Computed values

[SG4] L10 VIr, point defect Pb_{Ir}, 1 of 16 replaced: ΔE_sub = 2.09 eV
[r2SCAN meta-GGA] trigonal ordered WSe0.75Te1.25 in P3m1, No. 156, point defect Sb_{Te} (site 3 of 5), 1 of 15 replaced (remark: doubtful: it includes the strain energy of another functional's geometry): ΔE_sub = 1.24 eV